First-principles data

Be2MgSe3 (Cmc21, no. 36), temperature: 300, grain: 20 | DFT (r2SCAN) | lattice thermal conductivity along the most conductive direction at 300 K (BTE, r2SCAN): 21.29 W m-1 K-1 | isotopically pure average lattice thermal conductivity at 300 K (r2SCAN, BTE): 22.58 W m-1 K-1 | τ_4ph⁻¹/τ_tot⁻¹ for heat-carrying modes (r2SCAN-BTE, T = 300 K): 6.3 % | κ-weighted median phonon MFP (r2SCAN, BTE, 300 K): 185.1 nm | r2SCAN phonon thermal conductivity in the a direction at 300 K from Boltzmann transport theory: 18.48 W m-1 K-1 | r2SCAN lattice thermal conductivity κ_L in the b direction at 300 K from the phonon Boltzmann equation: 20.94 W m-1 K-1
scandium tellurate (Sc2TeO6) (P321, no. 150) | DFT (r2SCAN) | lattice thermal conductivity along the most conductive direction at 300 K (BTE, r2SCAN): 7.87 W m-1 K-1
Ca3SrO4 (C2/m, no. 12), temperature: 300 | DFT (r2SCAN) | lattice thermal conductivity along the most conductive direction at 300 K (BTE, r2SCAN): 9.83 W m-1 K-1 | isotopically pure average lattice thermal conductivity at 300 K (r2SCAN, BTE): 7.89 W m-1 K-1 | τ_4ph⁻¹/τ_tot⁻¹ for heat-carrying modes (r2SCAN-BTE, T = 300 K): 7.2 % | κ-weighted median phonon MFP (r2SCAN, BTE, 300 K): 33.0 nm | r2SCAN phonon thermal conductivity in the a direction at 300 K from Boltzmann transport theory: 7.27 W m-1 K-1 | r2SCAN lattice thermal conductivity κ_L in the b direction at 300 K from the phonon Boltzmann equation: 9.83 W m-1 K-1
GaAsO4 (C2221) | DFT (r2SCAN) | lattice thermal conductivity along the most conductive direction at 300 K (BTE, r2SCAN): 5.59 W m-1 K-1
Hf3SiO8 (P-43m) | DFT (r2SCAN) | lattice thermal conductivity along the most conductive direction at 300 K (BTE, r2SCAN): 6.52 W m-1 K-1
Sn2TiO4 (P42/mbc, no. 135) | DFT (r2SCAN) | lattice thermal conductivity along the most conductive direction at 300 K (BTE, r2SCAN): 5.74 W m-1 K-1 | r2SCAN isotope effect P = (κ_pure − κ_nat)/κ_nat on the lattice thermal conductivity at 300 K: 1.08 %
TiMgHo2O6 (P21/c, no. 14) | DFT (r2SCAN) | lattice thermal conductivity along the most conductive direction at 300 K (BTE, r2SCAN): 5.24 W m-1 K-1
Li2SnSe3 (Cc) | r2SCAN+rVV10 | lattice thermal conductivity along the most conductive direction at 300 K (BTE, r2SCAN): 3.72 W m-1 K-1
CsMg4P3 (P4/mmm) | DFT (r2SCAN) | lattice thermal conductivity along the most conductive direction at 300 K (BTE, r2SCAN): 4.71 W m-1 K-1 | r2SCAN isotope effect P = (κ_pure − κ_nat)/κ_nat on the lattice thermal conductivity at 300 K: 2.01 %
anatase titania | DFT (r2SCAN) | lattice thermal conductivity along the most conductive direction at 300 K (BTE, r2SCAN): 11.93 W m-1 K-1
HfCa6O8 (Fm-3m, no. 225) | DFT (r2SCAN) | lattice thermal conductivity along the most conductive direction at 300 K (BTE, r2SCAN): 7.53 W m-1 K-1
calcium tellurate (CaTeO4) (Pbcn, no. 60) | DFT (r2SCAN) | lattice thermal conductivity along the most conductive direction at 300 K (BTE, r2SCAN): 7.74 W m-1 K-1
zirconium diselenide (ZrSe2) (P-3m1, no. 164) | r2SCAN+rVV10 | lattice thermal conductivity along the most conductive direction at 300 K (BTE, r2SCAN): 10.99 W m-1 K-1
zinc-blende aluminium phosphide | DFT (r2SCAN) | lattice thermal conductivity along the most conductive direction at 300 K (BTE, r2SCAN): 106.58 W m-1 K-1
α-aluminum oxide (R-3c, no. 167) | DFT (r2SCAN) | lattice thermal conductivity along the most conductive direction at 300 K (BTE, r2SCAN): 38.18 W m-1 K-1
SnMg2GeN4 (Pmn21, no. 31) | DFT (r2SCAN) | lattice thermal conductivity along the most conductive direction at 300 K (BTE, r2SCAN): 59.01 W m-1 K-1
CaFe2O4-type strontium yttrium oxide | DFT (r2SCAN) | lattice thermal conductivity along the most conductive direction at 300 K (BTE, r2SCAN): 7.19 W m-1 K-1
Hg2SnS4 (I-42m) | r2SCAN+rVV10 | lattice thermal conductivity along the most conductive direction at 300 K (BTE, r2SCAN): 0.92 W m-1 K-1
ErSeI (Pmmn, no. 59) | r2SCAN+rVV10 | lattice thermal conductivity along the most conductive direction at 300 K (BTE, r2SCAN): 4.20 W m-1 K-1
Al2BeS4 (I-42m, no. 121) | DFT (r2SCAN) | lattice thermal conductivity along the most conductive direction at 300 K (BTE, r2SCAN): 28.38 W m-1 K-1
CuAlTe2 (I-42d) | DFT (r2SCAN) | lattice thermal conductivity along the most conductive direction at 300 K (BTE, r2SCAN): 9.80 W m-1 K-1
In2MgN2 (R-3m, no. 166) | DFT (r2SCAN) | lattice thermal conductivity along the most conductive direction at 300 K (BTE, r2SCAN): 9.87 W m-1 K-1 | r2SCAN isotope effect P = (κ_pure − κ_nat)/κ_nat on the lattice thermal conductivity at 300 K: 0.27 %
Sn2BeMgP4 (I-4, no. 82) | DFT (r2SCAN) | lattice thermal conductivity along the most conductive direction at 300 K (BTE, r2SCAN): 20.88 W m-1 K-1
wolframite indium tantalate (P2/c, no. 13) | DFT (r2SCAN) | lattice thermal conductivity along the most conductive direction at 300 K (BTE, r2SCAN): 16.04 W m-1 K-1 | r2SCAN isotope effect P = (κ_pure − κ_nat)/κ_nat on the lattice thermal conductivity at 300 K: 0.08 %
NbTe4Br (C2/c, no. 15) | r2SCAN+rVV10 | lattice thermal conductivity along the most conductive direction at 300 K (BTE, r2SCAN): 3.84 W m-1 K-1
SrGeTeO6 (P312, no. 149) | DFT (r2SCAN) | lattice thermal conductivity along the most conductive direction at 300 K (BTE, r2SCAN): 12.34 W m-1 K-1 | r2SCAN isotope effect P = (κ_pure − κ_nat)/κ_nat on the lattice thermal conductivity at 300 K: 1.74 %
HgCuAgSiTe4 (I-4, no. 82) | DFT (r2SCAN) | lattice thermal conductivity along the most conductive direction at 300 K (BTE, r2SCAN): 1.27 W m-1 K-1
LaSr2SbO6 (P21/c, no. 14) | DFT (r2SCAN) | lattice thermal conductivity along the most conductive direction at 300 K (BTE, r2SCAN): 2.53 W m-1 K-1
Al10Si2O19 (Pm, no. 6) | r2SCAN+rVV10 | lattice thermal conductivity along the most conductive direction at 300 K (BTE, r2SCAN): 34.06 W m-1 K-1
Sc2Ba2O5 (Ima2, no. 46), temperature: 300 | DFT (r2SCAN) | lattice thermal conductivity along the most conductive direction at 300 K (BTE, r2SCAN): 3.83 W m-1 K-1 | isotopically pure average lattice thermal conductivity at 300 K (r2SCAN, BTE): 3.19 W m-1 K-1 | τ_4ph⁻¹/τ_tot⁻¹ for heat-carrying modes (r2SCAN-BTE, T = 300 K): 9.4 % | κ-weighted median phonon MFP (r2SCAN, BTE, 300 K): 47.6 nm | r2SCAN phonon thermal conductivity in the a direction at 300 K from Boltzmann transport theory: 2.70 W m-1 K-1 | r2SCAN lattice thermal conductivity κ_L in the b direction at 300 K from the phonon Boltzmann equation: 3.02 W m-1 K-1
Al2SrSiO3N2 (P212121, no. 19) | DFT (r2SCAN) | lattice thermal conductivity along the most conductive direction at 300 K (BTE, r2SCAN): 3.11 W m-1 K-1
CuCdGaS3 (Cm) | r2SCAN+rVV10 | lattice thermal conductivity along the most conductive direction at 300 K (BTE, r2SCAN): 7.38 W m-1 K-1